[r²SCAN+U] K2Fe(SO4)2·2H2O (P-1): 3p-projected electron count per S site in the occupied bands = 1.2, S 3p-band center vs. VBM (occupied states) = -7.54 eV, 2p-projected electron count per O site in the occupied bands = 5.0, O 2p-band center vs. VBM (occupied states) = -4.55 eV
[r2SCAN meta-GGA] CrGeON (Pmc2_1, #26): 3d-projected electron count per Cr site in the occupied bands = 4.8, Cr 3d-band center vs. VBM (occupied states) = -0.81 eV, 4s-projected electron count per Ge site in the occupied bands = 0.7, Ge 4s-band center vs. VBM (occupied states) = -9.82 eV, 4p-projected electron count per Ge site in the occupied bands = 1.1, Ge 4p-band center vs. VBM (occupied states) = -5.95 eV
[r2SCAN meta-GGA] CuY4S2 (Cmcm, #63): 4d-projected electron count per Y site in the occupied bands = 2.1, band center ε_4d − EF of occupied Y states = -2.28 eV, 3d-projected electron count per Cu site in the occupied bands = 9.7, band center ε_3d − EF of occupied Cu states = -3.07 eV, 3p-projected electron count per S site in the occupied bands = 4.6, band center ε_3p − EF of occupied S states = -5.17 eV
[r2SCAN meta-GGA] InAgBa2 (P4/mmm, #123): 5p-projected electron count per In site in the occupied bands = 2.8, band center ε_5p − EF of occupied In states = -0.85 eV
[r2SCAN meta-GGA] Ir12Ru3Co (P4/mmm, #123): 3d-projected electron count per Co site in the occupied bands = 7.6, band center ε_3d − EF of occupied Co states = -2.76 eV, 4d-projected electron count per Ru site in the occupied bands = 7.2, band center ε_4d − EF of occupied Ru states = -3.40 eV, 5d-projected electron count per Ir site in the occupied bands = 7.8, band center ε_5d − EF of occupied Ir states = -3.91 eV
[r²SCAN+rVV10] BiMg4RbSb2 (P4/mmm, #123): 4p-projected electron count per Rb site in the occupied bands = 6.0, Rb 4p-band center vs. VBM (occupied states) = -11.66 eV, 6s-projected electron count per Bi site in the occupied bands = 1.8, Bi 6s-band center vs. VBM (occupied states) = -10.97 eV, 6p-projected electron count per Bi site in the occupied bands = 5.0, Bi 6p-band center vs. VBM (occupied states) = -2.50 eV
[r2SCAN meta-GGA] MoTa2Ti (P4/mmm, #123): 3d-projected electron count per Ti site in the occupied bands = 2.9, band center ε_3d − EF of occupied Ti states = -1.19 eV, 5d-projected electron count per Ta site in the occupied bands = 4.0, band center ε_5d − EF of occupied Ta states = -1.84 eV, 4d-projected electron count per Mo site in the occupied bands = 5.4, band center ε_4d − EF of occupied Mo states = -2.08 eV
[r²SCAN+rVV10] C8H14N4NiO8 (C2/c, #15): 2p-projected electron count per N site in the occupied bands = 3.5, N 2p-band center vs. VBM (occupied states) = -5.38 eV, 1s-projected electron count per H site in the occupied bands = 0.5, H 1s-band center vs. VBM (occupied states) = -7.24 eV
[r²SCAN+rVV10] Bi2Ba6SbAt3 (C2/m, #12): 5s-projected electron count per Sb site in the occupied bands = 1.8, Sb 5s-band center vs. VBM (occupied states) = -7.35 eV, 5p-projected electron count per Sb site in the occupied bands = 5.0, Sb 5p-band center vs. VBM (occupied states) = -0.52 eV, 6p-projected electron count per At site in the occupied bands = 5.7, At 6p-band center vs. VBM (occupied states) = -3.44 eV
[r²SCAN+U] rubidium ferrate (Pnma, #62): 4p-projected electron count per Rb site in the occupied bands = 6.0, Rb 4p-band center vs. VBM (occupied states) = -8.93 eV, 3d-projected electron count per Fe site in the occupied bands = 5.7, Fe 3d-band center vs. VBM (occupied states) = -4.79 eV, 2p-projected electron count per O site in the occupied bands = 4.8, O 2p-band center vs. VBM (occupied states) = -2.17 eV
[r2SCAN meta-GGA] Y2Rh5Al2Sn (P4/mbm): 4d-projected electron count per Y site in the occupied bands = 2.0, band center ε_4d − EF of occupied Y states = -2.81 eV, 4d-projected electron count per Rh site in the occupied bands = 8.5, band center ε_4d − EF of occupied Rh states = -2.62 eV, 3p-projected electron count per Al site in the occupied bands = 2.0, band center ε_3p − EF of occupied Al states = -3.43 eV
[r2SCAN meta-GGA] ZnAgIrMg (F-43m, #216): 5d-projected electron count per Ir site in the occupied bands = 8.7, band center ε_5d − EF of occupied Ir states = -2.16 eV, 4d-projected electron count per Ag site in the occupied bands = 9.9, band center ε_4d − EF of occupied Ag states = -5.47 eV, 3d-projected electron count per Zn site in the occupied bands = 10, band center ε_3d − EF of occupied Zn states = -7.33 eV
[r2SCAN meta-GGA] RbTl2ScF6 (P21/c): 3d-projected electron count per Sc site in the occupied bands = 1.0, Sc 3d-band center vs. VBM (occupied states) = -2.89 eV, 2p-projected electron count per F site in the occupied bands = 5.6, F 2p-band center vs. VBM (occupied states) = -2.18 eV
[r2SCAN meta-GGA] SnGa2Sr3Si (Imm2, #44): 5p-projected electron count per Sn site in the occupied bands = 3.6, band center ε_5p − EF of occupied Sn states = -2.01 eV, 3p-projected electron count per Si site in the occupied bands = 3.6, band center ε_3p − EF of occupied Si states = -2.06 eV
[r²SCAN+rVV10] SnY4SbTe2 (P2/m, #10): 4d-projected electron count per Y site in the occupied bands = 2.0, band center ε_4d − EF of occupied Y states = -3.02 eV, 5s-projected electron count per Sn site in the occupied bands = 1.4, band center ε_5s − EF of occupied Sn states = -7.55 eV, 5p-projected electron count per Sn site in the occupied bands = 3.3, band center ε_5p − EF of occupied Sn states = -1.87 eV
[r²SCAN+rVV10] PdNb2Te5 (C2/m, #12): 5p-projected electron count per Te site in the occupied bands = 4.1, band center ε_5p − EF of occupied Te states = -3.13 eV